{"formula": "MgSiAs2O8", "sg": "Amm2", "case": "+1% uniaxial strain along [010]", "xc": "DFT-PBEsol", "electron effective mass m* [m₀]": 0.39}